Simulation summary

| crystal | symmetry | theory | remark | magnetic moment [μB per atom] |
|---|---|---|---|---|
| In2Se3 | Cmc21 | r2SCAN+rVV10 | - | 0.0 |
| GeSiTe2 | R3m | DFT-r2SCAN | - | 0.0 |
| Nb3V5O20 | P1 | r2SCAN+U | - | 0.0 |
| YOF | P21/m | DFT-r2SCAN | - | 0.0 |
| AgNiCoO4 | P21/m | HSEsol | - | 0.0 |
| NaMgBr2Cl | Pnma | DFT-r2SCAN | - | 0.0 |
| TcGe2 | I4/mmm | DFT-PBEsol | - | 0.0 |
| ZrMoO2F6 | Amm2 | r2SCAN+U+rVV10 | - | 0.0 |
| Tb4As3 | I-43d | r2SCAN+rVV10 | 4f moments left out | 0.0 |
| AlB2-type ZrB2 | - | DFT-r2SCAN | - | 0.0 |
| Ta2O5 | C2 | r2SCANh | - | 0.0 |
| Be2PN3 | Pnma | DFT-r2SCAN | - | 0.0 |
| KPt2Be2 | I4/mmm | DFT-r2SCAN | - | 0.0 |
| GaAl2N3 | Pnnm | HSEsol | - | 0.0 |
| Na2Hf3O6(O2) | C2/m | DFT-HSE06 | - | 0.0 |
| SiB4CP4 | R3m | DFT-r2SCAN | - | 0.0 |